Calculated properties

| Crystal | Space group | Case | Method | Remark | Average DOS within approximately ±0.2 eV of the Fermi level [states/eV per atom] |
|---|---|---|---|---|---|
| Ta4WC5 | I4/mmm | (001) surface, 11.0 Å slab | MS0 | - | 0.336 |
| MgPdGa | Pnma | (010) surface, 4.2 Å slab | r2SCAN | doubtful | 0.331 |